Computed values

## tetragonal TlS in I4/mcm, (1 0 1) slab, 5.1 Å film
LDA results
VBM depth below vacuum: 5.2 eV

## Ni6In2SnSb in P-6m2, Pt substituting for Ni (next to 2 In, 6 Ni and 3 Sb), 1 in 24
GGA-PBEsol results
energy of substitution: 0.5 eV

## trigonal ZnCdMg$_2$S$_4$ in P3m1, point defect Mg$_{\mathrm{i}}^{0}$, 48-atom cell, from the pure elements
GGA-PBEsol results
formation energy: 1.1 eV

## cubic CuV$_4$Te$_8$ in F$\bar{4}$3m
MS-PBEl results
electronic density of states near the Fermi level (within about 0.4 eV): 0.447 states/eV per atom
spin polarization near E$_F$: 29.02 %
maximum atom-resolved spin moment: 1.792 Bohr magnetons

## monoclinic Si$_{11}$Ge in C2
LDA results
remark: doubtful: it includes the strain energy of another functional's geometry
E$_f$: 0.1 eV/atom

## orthorhombic Ga$_5$InP$_6$ in Pmm2, point defect Vac$_{\mathrm{P}}^{0}$ (site 1 of 4), 24-atom cell, from the pure elements
LDA results
remark: doubtful: it includes the strain energy of another functional's geometry
formation energy: 3.5 eV

## tetragonal AgAu$_6$V in P4/mmm, point defect Va$_{\mathrm{Au}}^{0}$ (next to 4 Ag and 8 Au), 32-atom cell
r²SCAN results
mean outward relaxation of the nearest neighbours around the defect: -0.045 Å
displacement d$_{max}$ of the most displaced host atom: 0.076 Å

## Hf3Zr3CN3 in Cm, Bi substituting for Hf (next to 3 N), 1 in 9
MACE-MPA-0 (machine-learned potential) results
energy of substitution: 2.5 eV

## Tl2SeI4 in I4/mmm, neutral Tl vacancy, 28-atom cell
r²SCAN results
total spin moment m$_s$ of the cell: 0.928 Bohr magnetons
maximum atom-resolved spin moment: 0.087 Bohr magnetons

## triclinic BeMgSi$_2$AsP$_3$ in P1
GGA-PBEsol results
Hill shear modulus: 43.71 GPa
modulus of elasticity (Hill average): 111.3 GPa
largest normal-mode wavenumber at the simulation cell's Brillouin-zone center: 522.9 cm⁻¹
MgBeSi$_2$As$_4$–MgBeSi$_2$P$_4$ mixing energy (I$\bar{4}$ endmembers as reference): 2.637 meV/atom
Voigt-Reuss-Hill Poisson ratio ν$_{VRH}$: 0.274
polycrystalline longitudinal sound velocity: 7.105 km s⁻¹

## monoclinic AgCa$_5$ in C2/m, point defect Vac$_{\mathrm{Ag}}^{0}$, 36-atom cell, Ca-rich
MS-PBEl results
remark: doubtful: it includes the strain energy of another functional's geometry
formation energy: 0.4 eV

## monoclinic Ru$_6$Mo in C2/m, (0 0 1) slab, 11.9 Å film
r²SCAN+SOC results
electronic density of states near the Fermi level (within about 0.2 eV): 1.116 states/eV per atom

## rhombohedral GaRu$_3$Sc$_4$ in R$\bar{3}$m, (10$\bar{1}$0) slab, 6.5 Å film
HSEsol results
WF: 3.6 eV

## cubic VCsCl$_6$ in F$\bar{4}$3m
r²SCAN+SOC results
calculated band-gap energy: 1.2 eV

## monoclinic Al$_4$Pt$_2$Ir in C2/m
HSE results
electronic density of states near the Fermi level (within about 0.4 eV): 0.118 states/eV per atom

## La3Y6In9Bi2Te16 in P1, far pair
r²SCAN results
calculated occupied-unoccupied gap: 0.000 eV